DFT results

Calculations on Li on Al's site next to Mg on Al's site in wurtzite AlN (P63mc) (charge -1, spin 1, about Cs symmetry, nucleus: Al with 4 N at 1.85 to 1.91 Å, 1.85 Å from the atom with the most spin, mean of 2 alike) with hybrid DFT (HSE06) (remark: the isotropic part lacks core polarization) yield a ²⁷Al isotropic hyperfine coupling constant of -14.4 MHz and a ²⁷Al anisotropic hyperfine constant b (A∥ = a + 2b) of 0.56 MHz.
Calculations on Ge on Al's site next to Zr on Al's site in α-Al2O3 (R-3c) (charge +1, spin 1/2, about C3 symmetry, nucleus: Al with 6 O at 1.82 to 2.06 Å, 2.92 Å from the atom with the most spin, mean of 3 alike) with r²SCAN on HSE06 geometries (remark: this charge is never the stable one; the isotropic part lacks core polarization) yield a ²⁷Al isotropic hyperfine coupling constant of -4.21 MHz and a ²⁷Al anisotropic hyperfine constant b (A∥ = a + 2b) of 0.48 MHz.